With PBEsol with the coupling to phonons, we obtain for CaYRu$_{4}$Si$_{4}$ (space group #123) a Sommerfeld constant γ of 17.69 mJ/(mol K²).